| Crystal | Space group | Case | Functional | Remark | Result | measured |
|---|---|---|---|---|---|---|
| In4P2AsSb | Pm | - | PET-OMat-S+D3(BJ) (machine-learned potential) | - | θ_D from the mean sound velocity 237.8 K | - |
| Al6IrNi2Ru3 | #99 | - | SCAN | - | density of states N(E) averaged over approximately E_F ± 0.4 eV 0.353 states/eV per atom | - |
| ordered Sn0.25Si0.75 | #156 | - | PET-OMAD-S (machine-learned potential) | - | V/N 23 Å³ per atom | - |
| FeNi | #166 | (10-11) facet, film 4.3 angstroms in thickness | r2SCAN | doubtful: it includes the strain energy of another functional's geometry | surface energy 2.3 J/m² | - |
| α-quartz GeO2 | #154 | (0001) facet, film 15.2 angstroms in thickness | HSE06@PBE | - | calculated E_g (direct) 5.430 eV | bulk GeO2 (hexagonal, quartz type, P3121): band gap 6.6 eV |
| AsGaIn2Sb2 | #156 | - | PBE | - | length of lattice vector a 4.480 Å; lattice parameter c 10.98 Å; crystal density 5.376 g cm⁻³; mean nearest-neighbor separation 2.675 Å; minimum atomic pair distance r_min 2.502 Å | - |
| Ge2Ni4PtSiTi4 | #6 | - | PBE | - | V/N 14 Å³ per atom | - |
| Al3Ir | #221 | (111) facet, film 8.9 angstroms in thickness | revPBE | doubtful: the k-mesh, or the interpolation on it, may be too coarse | density of states N(E) averaged over approximately E_F ± 0.2 eV 0.300 states/eV per atom | - |
| F4NiPt | #65 | Cu dopant on a Ni site, 1 out of 4 | LDA | doubtful: the moment doesn't fit the electron count, so bands are partly filled on this k-mesh | total magnetization of the cell 0.849 Bohr magnetons; maximum site-projected spin moment 1.335 Bohr magnetons | - |
| Al3InMg2S8 | #166 | - | PBE | - | Hill-averaged shear modulus G_H 32.57 GPa; E_VRH 85.32 GPa; maximum phonon frequency at Γ (simulation cell) 384.1 cm-1; alloy formation enthalpy from the Fd-3m parent compounds MgIn2S4 and MgAl2S4 13.28 meV/atom | - |
| Sc2AlGaN4 | Cm | - | PBE | - | low-frequency dielectric constant 65 | - |
| ordered Hf0.5Zr0.5N | #187 | (11-20) facet, film 4.8 angstroms in thickness | PBEsol | doubtful: it includes the strain energy of another functional's geometry | surface energy 2.8 J/m² | - |
| IPZr | - | Te dopant on an I site in a sheet, 11.1% Te doping | r2SCAN | - | thickness between the outermost atoms 3.304 Å; average distance from the dopant site to its 3 nearest neighbors 2.976 Å; areal strain based on area per atom -1.045 % | - |
| HfTiO4 | P2/c | (001) surface, 5.1 Å film | PBE | - | mean nearest-neighbor separation 1.914 Å; height difference between the highest and lowest nuclei in the film 3.602 Å; minimum atomic pair distance r_min 1.796 Å | - |
| ordered GaTe0.5Se0.5 | #8 | freestanding sheet, 1L nanosheet | r²SCAN+D3(BJ) | doubtful | E_vac − E_CBM 3.7 eV | - |
| In4SbAs3 | Cm | - | PET-MAD-S 1.6 (machine-learned potential) | - | V/N 30 Å³ per atom | - |